{"formula": "CH3O-covered Ru(10-15)", "case": "1.35 nm² cell", "xc": "rev-vdW-DF2", "mean formation energy per adsorbate (10.3 per nm², against CH4(g), H2O(g) and H2(g)) [eV]": 0.72, "mean formation energy per adsorbate (11.1 per nm², against CH4(g), H2O(g) and H2(g)) [eV]": 0.86}